- amorphous HfO2 between Pt(111) electrodes, interstitial O (2.9 Å into the electrode from the electrode's outer plane; nearest its centre are O at 0.0 Å, Pt at 2.0 Å and Pt at 2.0 Å) in a stack: PBEsol on r2SCAN geometries (remark: atoms' shifts narrowly missed their lab check; one small model of the interface; the stack has a lower, rebuilt form; includes a wider rearrangement of the stack) defect-induced Pt 4f core-level binding energy shift (initial-state approximation, mean of 3 atoms at 3.3 Å from the defect centre, lower-valued of 2 groups there) -0.05 eV, defect-induced ΔE_B(Pt 4f) (initial state, one atom 3.3 Å from the defect center, higher of 2 distinct values there) -0.01 eV, defect-induced initial-state ΔE_B(Pt 4f) for one atom at a distance of 3.5 Å from the defect center -0.04 eV